| compound | symmetry | case | functional | remark | result |
|---|---|---|---|---|---|
| diarsenic triselenide | C2/m | interstitial Pt atom | r2SCAN+rVV10 with HSE06 band edges | a lower state may be missing; spin-orbit coupling matters here, and is left out; less sure for a partly filled d or f shell; a charge may not be stable; this method missed its lab check | charge-state transition level (+4/+2) referenced to the VBM 0.01 eV; charge-state transition level (+4/+2) under the CBM 1.05 eV |
| elemental silicon | - | pair made of a substitutional Ga impurity and a substitutional Sn impurity, M_tot = 1 μ_B at q = 0, M_tot = 0 μ_B at q = -1 | HSE06 | the pair isn't bound at some charges; from an extrapolated curve; such values missed their lab check | energy released on relaxing charge state 0 from the equilibrium geometry of charge state -1 to its own 0.11 eV; Huang–Rhys factor in charge state 0, starting from the geometry of charge state -1 5.1 |
| Al(N(CH3)2)I2 on Al-terminated D0_23 ZrAl3(110) | - | - | rev-vdW-DF2 | some starts fell apart, so it may be short-lived | r_max(Al–I), adsorbate-internal bonds 2.74 Å |
| α-AlF3(01-12) at its sixfold-coordinated site | - | reaction Al* + 3 F* + SiI4(g) → Al vacancy + AlF2I(g) + SiFI3(g) at a top Al atom (originally bonded to 6 F), simulation cell with a 1.92 nm² cross-section parallel to the surface | HSE06-D3(BJ)//r2SCAN+rVV10 | r2SCAN+rVV10 missed its lab check on which materials etch | overall reaction energy per removed atom 5.14 eV |
| bare Ru(0001) | - | ordered monolayer of the carboxylic acid C12H25NO2 (R-COOH → RCOO* + ½ H2, R = 11-aminoundecyl), 3.97 molecules per nm², 1 per cell | BEEF-vdW on rev-vdW-DF2 geometries | this kind of calculation missed its lab check; such changes were mostly too negative | work-function modification Δϕ due to the coating -2.38 eV |
| second transition state in the aqueous oxidation of the Ge-Ge bond of Ge(OGeH3)(GeH3)2-GeH3 (a cluster model of germanium under its native oxide) by HO2⁻ | - | 3 further explicit waters, etchant at 1 mol/L, multistep oxidation; at this point: Ge-O forms, Ge-Ge breaks and O-O breaks | ωB97M-V/SMD//B3LYP-D4 | - | WBI of the Ge–Ge bond to the leaving group 0.59; IAO net charge q(Ge) of the central atom 0.65 e; charge of the departing Ge atom in the intrinsic atomic orbital basis 0.14 e |
| 4H-polytype SiC(000-1) with a single H on each top C atom, after it has adsorbed 2.0 H per nm² | - | simulation cell with a 0.98 nm² cross-section parallel to the surface | HSE06//r2SCAN+rVV10 | a rebuilt layer, which a real surface needn't reach; on the hexagonally stacked one of this polytype's two terraces; r2SCAN+rVV10 missed its lab check on level shifts | shift of the vacuum level from the unmodified surface, relative to the potential deep in the slab 0.23 eV |
| Ni substituting for Si at the (113) twin boundary in C54 TiSi2 | - | substituting on the most compressed Si site, one solute atom per 0.72 nm², with a the shortest axis and c the longest | r2SCAN | not checked against measurements | ΔE_seg from a substitutional site in bulk TiSi2 (negative = attractive) -1.15 eV |
| the reaction 2 AlH3(N(CH3)3)(g) + NiCp(NO)(g) → NiAl(s) + AlCp(g) + 2 N(CH3)3(g) + 1/2 H2(g) + NH3(g) + H2O(g) | - | - | ωB97M-V with measured sublimation enthalpies and rev-vdW-DF2's formation energy of the solid | this method missed its lab check | 298 K reaction enthalpy -5.00 eV |
| lithium and yttrium co-doped zinc blende ZnO, 8.33 at.% Li and 8.33 at.% Y on the cation sublattice | - | cell and ions relaxed to zero stress, single Zn40Li4Y4O48 SQS cell | PBEsol | not checked against measurements | a-axis lattice constant 4.585 Å |
| (-111) surface of HfF4 | - | reaction Hf(CH3)* + F* + CH4(g) → Hf(CH3)2* + HF(g) at a top Hf atom (originally bonded to 6 F), simulation cell with a 1.78 nm² cross-section parallel to the surface | rev-vdW-DF2//r2SCAN+rVV10 | not checked against measurements | reaction energy of the ligand's uptake 2.43 eV |
| amorphous In-Ga-Zn-O (In:Ga:Zn = 2:1:2) | - | O atom (bonded to 2 In and 1 Ga; 3.70 Å from the defect) at an O vacancy holding one H (charge +1; as H on metal; the missing O was bonded to 1 In, 1 Ga and 1 Zn; nearest metals Ga at 1.7 Å, In at 2.3 Å, Zn at 2.4 Å, In at 3.3 Å and Zn at 3.3 Å) | r2SCAN | not checked against measurements; a learned potential made the glass; without the cell's charged background, about 0.2 eV higher per unit of positive charge; with the core hole its sign may differ | initial-state O 1s core-level shift (CLS) from the mean O binding energy in the defect-free film -0.32 eV; initial-state contribution to the O 1s binding energy shift, referenced to the same atom with no defect present -0.08 eV |
| the gas-phase abstraction Pt(CH3)2(CO)2 + OH → Pt(CH2)(CH3)(CO)2 + H2O | - | - | CCSD(T)//ωB97X-D3(BJ) | the same calculation in ωB97M-V missed its lab check on activation energies; its basis overbinds saddles with such heavy atoms, so the barrier is probably too low | enthalpy of the doublet transition state relative to the separated reactants at 298 K 0.0 kJ mol⁻¹ |
| amorphous In-Ga-Zn-O (In:Ga:Zn = 1:1:2) | - | In atom (bonded to 5 O; to 6 O without the defect; 2.67 Å from the defect) at an O vacancy (charge 0; the missing O was bonded to 2 In, 1 Ga and 1 Zn; nearest metals Ga at 1.6 Å, In at 1.9 Å, Zn at 2.3 Å, In at 2.7 Å and Ga at 3.0 Å) | LAK on r2SCAN geometries | such values missed their lab check, which had only other elements; a learned potential made the glass; includes a lasting rearrangement of the glass | indium-115 quadrupolar coupling C_Q 360 MHz |
| Int2 of Al-N bond oxidation by Br2(aq) in Al(OH)2(H2O)-NH2, a cluster model of AlN | - | 3 further explicit waters, etchant at 1 mol/L, multistep oxidation; at this point: with the bond whole and no new group other than water on the metal after the oxidant has split | B3LYP-D4/C-PCM | - | interatomic distance r(Al-N) for the bond to the departing group 2.109 Å |
| amorphous In-Ga-Zn oxide (In:Ga:Zn = 2:1:3) | - | H atom (neighbours Zn at 1.74 Å (which has 5 O), Zn at 1.76 Å (4 O), In at 2.27 Å (5 O); nearest O at 2.72 and 2.74 Å) at an O vacancy holding one H (charge +1; as H on metal; the missing O was bonded to 1 In, 1 Ga and 2 Zn; nearest metals Zn at 1.8 Å, Zn at 1.9 Å, In at 2.2 Å, Ga at 2.3 Å and Zn at 3.4 Å) | LAK on r2SCAN geometries | such values missed their lab check, which had only other elements; a learned potential made the glass; the sign means little, as η is near 1 | ²H quadrupole coupling C_Q (eQV_zz/h) 0.041 MHz; electric field gradient asymmetry parameter 0.90 |
| amorphous In-Ga-Zn-O (In:Ga:Zn = 1:3:2) | - | O atom (neighbours Ga at 1.80 Å (which has 5 O), Zn at 2.00 Å (5 O), In at 2.12 Å (5 O); 3.04 Å from the defect) at an O vacancy (charge +2; the missing O was bonded to 2 Ga and 1 Zn; nearest metals Ga at 1.9 Å, Zn at 2.1 Å, Ga at 2.6 Å, Ga at 3.2 Å and Zn at 3.3 Å), broadening = 1 eV, energy calibrated to expt. ZnO peak | r2SCAN with half a core hole | such values missed their lab check; a learned potential made the glass | rising-edge energy at 0.25 Mb in the O K-edge absorption spectrum 531.46 eV; centroid energy of the O K-edge absorption spectrum between 528 and 548 eV 538.64 eV; photon energy of the 1st of 2 absorption maxima at the oxygen K edge 535.5 eV; O K-edge absorption peak energy (2nd of 2 peaks) 539.6 eV |
| homogeneous gas-phase protolytic reaction between Ta(OH)Cl4 and H2O producing Ta(OH)2Cl3 and HCl | - | - | transition-state theory with Eckart tunneling on PW6B95-D3(BJ)//ωB97X-D3(BJ) | the same calculation in ωB97M-V missed its lab check on rates | log₁₀ of the second-order rate constant (cm³ molecule⁻¹ s⁻¹) in the infinite-pressure limit at 100 °C -14.9; log₁₀ of the second-order rate constant (cm³ molecule⁻¹ s⁻¹) in the infinite-pressure limit at 200 °C -14.6; log₁₀ of the second-order rate constant (cm³ molecule⁻¹ s⁻¹) in the infinite-pressure limit at 300 °C -14.3; log₁₀ of the second-order rate constant (cm³ molecule⁻¹ s⁻¹) in the infinite-pressure limit at 400 °C -14.1 |
| aluminium nitride | - | Al antisite on the N site, M_tot = 1 μ_B at q = -1, M_tot = 0 μ_B at q = -2 | HSE06 | such values missed their lab check | 0 K emission peak width (FWHM) for capture of a VBM hole by the -2 charge state 0.48 eV |
| amorphous HfO2 with 6.7 F per nm² | - | C atom (bonded to 3 H and Al, and to Hf of the surface) of intact adsorbed AlMe3, coverage 0.84 per nm² | HSE06 ΔSCF on r2SCAN+rVV10 geometries | not checked against measurements; one small patch, and a learned potential made the glass; the surface is metastable, as it has a lower form | ΔBE(C 1s) vs. C bonded to 3 H and Al in AlMe3(g) -0.24 eV |
| splitting of Zn(OH)(H2O)2-OZn(OH)(H2O)2 at the Zn-O linkage by aqueous HBr etchant (cluster model for IGZO, ITO and other In, Ga, Zn or Sn oxides) | - | 3 additional explicit water molecules, 1 M pre-associated etchant, alternative to the lowest pathway found, incoming group binds to the metal first | r2SCAN-D4/SMD//B3LYP-D4 | this method missed its lab check; rough, as a constrained structure stands in for a saddle; the metal has fewer neighbors than in many solids, so may react far more easily than its film; the metal may hold too few waters; ωB97M-V's barriers on metals are below measured ones; forms with a further bridge, which can be much lower, were left out | overall free-energy barrier ΔG‡ (25 °C, largest climb from the reactants or any earlier minimum) 52.5 kJ mol⁻¹ |
| hafnium(IV) carbide | Fm-3m | vacancy-mediated Al diffusion, substituting for Hf, as a complex with a vacant Hf site | optB86b-vdW on r2SCAN geometries | the same calculation in r2SCAN missed its lab check; a lower path may be missing | Q at fixed vacancy concentration 3.64 eV |
| clean Au(111) | - | ordered monolayer of the phosphonic acid C2H7O3P (R-PO(OH)2 → RPO3H* + ½ H2, R = ethyl), surface density 4.58 molecules per nm², 1 in each cell | BEEF-vdW on rev-vdW-DF2 geometries | this kind of calculation missed its lab check; such changes were mostly too negative; without the herringbone reconstruction | work-function modification Δϕ due to the coating -0.95 eV |
| a-GaZnO (Ga:Zn = 1:2) | - | Zn atom (with a share of the trapped electrons; neighbours O at 1.95, 2.00 and 2.07 Å; nearest metal Ga at 2.41 Å; 4.01 Å from the defect) at interstitial H (charge -1; as a hydroxyl; nearest metals Zn at 2.2 Å, Zn at 2.4 Å, Zn at 2.4 Å, Zn at 2.5 Å and Zn at 2.6 Å) | LAK ΔSCF on r2SCAN geometries | not checked against measurements; a learned potential made the glass; metals trap two of the electrons, and in HSE06 such forms are almost never as stable as charge +1; includes a lasting rearrangement of the glass; without the cell's charged background, about 0.2 eV higher per unit of positive charge | Zn 2p core-level shift (CLS) from the mean Zn binding energy in the pristine film -0.40 eV |